First-principles data

crystal & case & method & remark & ¹H HFC A$_{xx}$ (principal value of smallest magnitude) [MHz] & middle principal ¹H HFC value by magnitude [MHz] & ¹H principal hyperfine coupling constant (largest in magnitude) [MHz] \\
\hline
C-type yttrium oxide & hydrogen interstitial next to interstitial oxygen ($\mathrm{H_{i}}$–$\mathrm{O_{i}}$), charge 0, spin 1/2, about C1 symmetry, nucleus: H with 1 O at 0.98 Å and 3 Y at 2.38 to 2.70 Å, part of the defect, 4.68 Å from the atom with the most spin & HSE06 & this charge is never the stable one & -0.58 & -0.67 & 1.25 \\